AlAs6Ga6InSb2 (Pm); r²SCAN+D3(BJ) (remark: doubtful: it includes the strain energy of another functional's geometry); formation energy: -0.37 eV per atom
Al2AsGa2P3 (Cmm2), neutral antisite phosphorus on the arsenic sublattice, supercell of 32 atoms; DFT-LDA; calculated widest gap near the Fermi level: 1.293 eV; calculated gap between filled and empty levels: 1.293 eV
PtS2SnTe2 (P3m1), arsenic incorporated on the sulfur sublattice (site 1 of 2), 1 out of 8; vdW-DF3-opt1 (remark: doubtful: it includes the strain energy of another functional's geometry); substitution energy: 0.80 eV
BGaNi3 (R-3m); HSE; volume: 10.8 Å³ per atom
C4OTi5 (Immm), (001) facet, 15.2-Å-thick slab; BEEF-vdW; work function: 3.80 eV
N3Nb2Ta (P-3m1), zirconium incorporated on the niobium sublattice (site 1 of 2), 1 out of 16; GGA-PBEsol; substitution energy: -1.11 eV
Au3Ba2Ge4Mg (P-4m2), silicon incorporated on the germanium sublattice (site 1 of 3), 1 out of 16; HSE; density of states within about 0.4 eV of the Fermi level: 0.311 states/eV per atom
Sc2Se3 (R-3); r²SCAN; lattice constant a: 6.690 Å; lattice constant c: 19.09 Å
Cu2GaPdSc4 (R-3m); GGA-PBEsol; density of states within about 0.2 eV of the Fermi level: 0.756 states/eV per atom; shear modulus (Hill average): 42.58 GPa; Young's modulus (Hill average): 112.1 GPa; elastic constant C11: 165.8 GPa; elastic constant C12: 76.85 GPa; elastic constant C13: 61.62 GPa
Sr2IrZn7 (P-4m2); SG4; density of states within about 0.4 eV of the Fermi level: 0.472 states/eV per atom
SrPdAg4 (P-6m2), Pt substituting for Pd, 1 in 6; SOGGA11; density of states within about 0.4 eV of the Fermi level: 0.306 states/eV per atom
Ge4La2MnNi3 (P-4m2), arsenic incorporated on the germanium sublattice (site 1 of 3), 1 out of 16; r²SCAN+rVV10; density of states within about 0.4 eV of the Fermi level: 0.526 states/eV per atom; spin polarisation near the Fermi level: 4.22 %; net spin moment of the cell: 13.95 μB; largest spin moment on one atom: 3.774 μB